{"formula": "p(2×2) asymmetric-dimer reconstruction of clean Si(100)", "case": "surface Si atom (bonded to 3 Si, and to Hf of the adsorbate; 0.3 Å below the adsorbate-free surface's top heavy atom) beside the adsorbed product of the step Hf(NEtMe)4 → Hf(NEtMe)3* + NEtMe*, surface concentration Γ = 0.85 nm⁻²", "xc": "PBEsol ΔSCF on r²SCAN+rVV10 geometries", "remark": "its lab check passed, but had no case like this; the product may have lower forms", "Si 2p3/2 core-level binding energy (CLBE, from the surface's pre-adsorption vacuum level, aligned to one measured peak) [eV]": 104.11, "Si 2p3/2 binding energy shift relative to the substrate peak [eV]": -0.23}